First-principles data

DFT-LDA gives wurtzite Al0.67Sc0.33N:Ge with 6.25% cation-site substitution and 2.08% of cation sites vacant for charge compensation (0 GPa, Al28Sc16Ge3N48 quasirandom supercell, single configuration) (remark: the same calculation in HSE06 missed its lab check) a computed band-gap energy (counting any defect levels) of 2.53 eV.
HSE06 on r²SCAN+rVV10 geometries predicts that the 180° (010) wall between ferroelectric domains of Pca21 orthorhombic ZrO2 (+2% biaxial strain orthogonal to the polarization axis, tetragonal pattern maintained and polar layers in register) (remark: not checked against measurements) has a computed band-gap energy (of a single domain, on the supercell's k-mesh) of 5.53 eV, a computed band-gap energy (with the walls, on the supercell's k-mesh) of 5.43 eV, a valence band maximum relative to that of a single domain of 0.11 eV and a conduction band edge relative to a single domain's of 0.01 eV.
HSE06 on r²SCAN+rVV10 geometries gives polar orthorhombic (Pca21) Hf0.5Zr0.5O2 with Ca on 6.25% of the cation sites and W on 6.25% of the cation sites (stress-free, one quasi-random Hf14Zr14Ca2W2O64 cell, uniform polarization reversal with oxygen crossing the cation planes, through Pbcm) a computed band-gap energy (at the transition state) of 3.82 eV.
HSE06 on r²SCAN+rVV10 geometries predicts that Ca-doped tetragonal (P42/nmc) HfO2 with Ca on 3.12% of cation sites and compensating vacancies on 1.56% of O sites (in-plane cell vectors of the polar phase's (001) plane scaled by -2% biaxial strain, own orientation of lowest energy, one special quasi-random Hf31CaO63 cell) (remark: not checked against measurements) has a computed band-gap energy (counting any defect levels) of 5.80 eV.
HSE06 on r²SCAN+rVV10 geometries gives wurtzite GaN with B on 25% of the cation sites (stress-free, one quasi-random Ga36B12N48 cell) (remark: this method missed its lab check) a computed band-gap energy (counting any defect levels) of 3.86 eV.
HSE06 on r²SCAN+rVV10 geometries gives rutile TiO2 with 2 Al for Ti and 1 O vacancy in 8 formula units (lowest arrangement found, (110) film at -1% biaxial strain, space group Cm) (remark: not checked against measurements) a computed band-gap energy of 3.81 eV.
r²SCAN+rVV10 gives anatase TiO2 with 3 Ga for Ti and 3 Ta for Ti in 8 formula units (one quasi-random cell, stress-free, space group P1) (remark: not checked against measurements) a computed band-gap energy of 2.66 eV.
HSE06 on r²SCAN+rVV10 geometries predicts that wurtzite-type AlN with scandium substituted on 25% of the cation sites (ε = +2% (biaxial), (0001) film, Al36Sc12N48 SQS supercell, collective wurtzite-to-wurtzite inversion via the layered-hexagonal geometry) has a computed band-gap energy (at the transition state) of 2.85 eV.
HSE06 on r²SCAN+rVV10 geometries gives Al,F-codoped polar orthorhombic HfO2 (Pca2₁) with Al on 6.25% of cation sites and F on 3.12% of anion sites (0 GPa, one Hf30Al2O62F2 quasirandom supercell, spatially uniform +P to −P switching, cross-plane oxygen motion through Pbcm) a computed band-gap energy (at the transition state) of 5.85 eV.
HSE06 on r²SCAN+rVV10 geometries predicts that layered hexagonal (held flat) Al0.67Sc0.33N with P on 8.33% of the anion sites (0 GPa, Al32Sc16P4N44 quasirandom supercell, single configuration) (remark: this method missed its lab check) has a computed band-gap energy (counting any defect levels) of 1.84 eV.
HSE06 on r²SCAN+rVV10 geometries predicts that cubic zinc-blende Al0.75Sc0.25N with 4.17% of the cations substituted by La (0 GPa, Al34Sc12La2N48 quasirandom supercell, single configuration) (remark: this method missed its lab check) has a computed band-gap energy (counting any defect levels) of 3.62 eV.
HSE06 on r²SCAN+rVV10 geometries gives Lu/Nb co-substituted ZrO2 (monoclinic, P21/c) with cation fractions of 12.5% and 12.5%, respectively (0 GPa, Zr24Lu4Nb4O64 quasirandom supercell, single configuration) (remark: not checked against measurements) a computed band-gap energy (counting any defect levels) of 4.36 eV.
HSE06 on r²SCAN+rVV10 geometries predicts that (Ca, Ge)-codoped w-GaN with Ca on 16.7% and Ge on 16.7% of cation sites (stress-free, single Ga32Ca8Ge8N48 special quasirandom structure, collective polarization reversal through the hexagonal-BN-like intermediate) has a computed band-gap energy (at the transition state) of 1.91 eV.
DFT-LDA predicts that yttrium-doped Hf0.5Zr0.5O2 in the polar Pca2_1 phase, Y on 6.25% of cation sites with compensating V_O on 1.56% of O sites (in-plane cell vectors of the polar phase's (111) plane scaled by +3% biaxial strain, own orientation of lowest energy, one special quasi-random Hf15Zr15Y2O63 cell) (remark: not checked against measurements) has a computed band-gap energy (counting any defect levels) of 3.45 eV.
r2SCAN meta-GGA gives monoclinic (P21/c) ZrO2 with Ce on 3.12% of the cation sites (stress-free, one quasi-random Zr31CeO64 cell) (remark: not checked against measurements) a computed band-gap energy (counting any defect levels) of 2.45 eV.
HSE06 on r²SCAN+rVV10 geometries gives (Ca, Ge)-codoped w-AlN with Ca on 8.33% and Ge on 8.33% of cation sites (0 GPa, Al40Ca4Ge4N48 quasirandom supercell, single configuration) (remark: this method missed its lab check) a computed band-gap energy (counting any defect levels) of 3.86 eV.
r²SCAN+rVV10 predicts that a 4-layer stack of MoS2 in AbA BcB CbC AcA stacking (sites lettered from the bottom, anions in capitals) (remark: not checked against measurements) has a computed band-gap energy of 1.12 eV.
r²SCAN+rVV10 predicts that rs-Al0.75Sc0.25N with 4.17 cation% In (0 GPa, Al34Sc12In2N48 quasirandom supercell, single configuration) (remark: the same calculation in HSE06 missed its lab check) has a computed band-gap energy (counting any defect levels) of 2.27 eV.
rev-vdW-DF2 predicts that a 4-layer stack of InSe in AbbA CaaC AbbA BaaB stacking (stacking listed bottom to top, anions in uppercase) (remark: not checked against measurements) has a computed band-gap energy of 0.61 eV.
HSE06 on r²SCAN+rVV10 geometries predicts that P42/nmc-phase Hf0.5Zr0.5O2 with 3.12% La and 3.12% Al cation substitution, compensated by vacancies on 1.56% of the O sites (0 GPa, Hf15Zr15LaAlO63 quasirandom supercell, single configuration) (remark: not checked against measurements; the tetragonal cell is distorted, and is tetragonal only on average) has a computed band-gap energy (counting any defect levels) of 5.66 eV.
HSE06 hybrid DFT predicts that Sc,F-codoped polar orthorhombic Hf0.5Zr0.5O2 (Pca2₁) with Sc on 6.25% of cation sites and F on 3.12% of anion sites (0 GPa, Hf15Zr15Sc2O62F2 quasirandom supercell, single configuration) (remark: not checked against measurements) has a computed band-gap energy (counting any defect levels) of 5.71 eV.
DD-PBE0 on r²SCAN+rVV10 geometries gives NaCl-type MgO with 4 Be substituted for Mg per 16 formula units ((111)-oriented film epitaxially constrained to the TiN lattice, one special quasirandom structure, space group P1) (remark: not checked against measurements; for one orientation of the dopants) a computed band-gap energy of 7.64 eV.
DFT-LDA gives La/Ta co-substituted ZrO2 (monoclinic, P21/c) with cation fractions of 6.25% and 6.25%, respectively (in-plane cell vectors of the polar phase's (001) plane scaled by -2% biaxial strain, own orientation of lowest energy, one special quasi-random Zr28La2Ta2O64 cell) (remark: not checked against measurements) a computed band-gap energy (counting any defect levels) of 3.44 eV.
r2SCAN meta-GGA gives antipolar orthorhombic (Pbca) ZrO2 with Mn on 3.12% of the cation sites and compensating vacancies on 1.56% of the O sites (stress-free, one quasi-random Zr31MnO63 cell) (remark: not checked against measurements) a computed band-gap energy (counting any defect levels) of 2.33 eV.
HSE06 on r²SCAN+rVV10 geometries predicts that Be/O co-substituted wurtzite AlN (8.33% of cation sites Be, 8.33% of anion sites O) (stress-free, single Al44Be4N44O4 special quasirandom structure, collective polarization reversal through the hexagonal-BN-like intermediate) has a computed band-gap energy (at the transition state) of 4.70 eV.
HSE06 on r²SCAN+rVV10 geometries predicts that HfO2 in the antipolar Pbca structure with a cation-site Zr doping level of 50% (0 GPa, Hf16Zr16O64 quasirandom supercell, single configuration) has a computed band-gap energy (counting any defect levels) of 5.65 eV.
HSE06 on r²SCAN+rVV10 geometries predicts that magnesium-doped Hf0.5Zr0.5O2 in the polar Pca2_1 phase, Mg on 3.12% of cation sites with compensating V_O on 1.56% of O sites ((001) epitaxial film, -2% biaxial strain, alloy modeled by one Zr16Hf15MgO63 SQS) (remark: not checked against measurements) has a computed band-gap energy (counting any defect levels) of 5.31 eV.
HSE06 on r²SCAN+rVV10 geometries predicts that manganese-doped HfO2 in the polar Pca2_1 phase, Mn on 6.25% of cation sites with compensating V_O on 3.12% of O sites (0 GPa, Hf30Mn2O62 quasirandom supercell, single configuration) (remark: not checked against measurements) has a computed band-gap energy (counting any defect levels) of 3.60 eV.
HSE06 hybrid DFT predicts that Ni-doped tetragonal (P42/nmc) Hf0.5Zr0.5O2 with Ni on 6.25% of cation sites and compensating vacancies on 3.12% of O sites (0 GPa, Hf15Zr15Ni2O62 quasirandom supercell, single configuration) (remark: not checked against measurements; the tetragonal cell is distorted, and is tetragonal only on average) has a computed band-gap energy (counting any defect levels) of 4.90 eV.
HSE06 on r²SCAN+rVV10 geometries gives wurtzite-type Al0.83Sc0.17N with charge-balanced vacancy concentrations of 4.17% on the cation sublattice and 4.17% on the N sublattice (0 GPa, Al38Sc8N46 quasirandom supercell, single configuration) (remark: this method missed its lab check) a computed band-gap energy (counting any defect levels) of 1.83 eV.
rev-vdW-DF2 with spin-orbit coupling gives a bilayer of GaSe-type In2SSe (Se-In-In-S from the bottom) on InSe in AbbA CbbC stacking (site letters run upward, cations lowercase and anions uppercase, layers constrained to equal in-plane lattice constants) (remark: not checked against measurements) a computed band-gap energy of 0.95 eV.
r2SCAN meta-GGA predicts that Yb-doped tetragonal (P42/nmc) Hf0.5Zr0.5O2 with Yb on 18.8% of cation sites and compensating vacancies on 4.69% of O sites (0 GPa, Hf13Zr13Yb6O61 quasirandom supercell, single configuration) (remark: not checked against measurements; the tetragonal cell has distorted in this method; nearer to cubic than to tetragonal; 4f levels left out) has a computed band-gap energy (counting any defect levels) of 4.39 eV.